crystal & system & method & remark & electronic energy of the fifth transition state relative to the separated reactants (Ge-O forms, O-O breaks and 2 H transfers) [kJ/mol] & E$_{el}$(product complex) − E$_{el}$(separated reactants) [kJ/mol] \\
\hline
the aqueous oxidation of the Ge-Si bond of GeH(OH)2-SiH3 (a cluster model of SiGe) by H2O2 with F⁻ & 3 further explicit waters, etchant at 1 mol/L, its parts already together, multistep oxidation & ωB97M-V/SMD//B3LYP-D4 & this method missed its lab check & 16.2 & -509.4 \\